1. CoCl2, sheet, two layers, parallel, Cl over Cl: LDA+U largest atomic spin magnetic moment 2.640 μ_B
2. MnBi2Te4 (manganese bismuth telluride), 2D sheet, bilayer, 0° twist, Te atop Te: PBE+D3(BJ) largest atomic spin magnetic moment 4.059 μ_B, interlayer binding energy of the bilayer 0.245 J m⁻²
3. cobaltous bromide, 2D sheet, bilayer, 0° twist, Br atop Br: HSEsol largest atomic spin magnetic moment 2.634 μ_B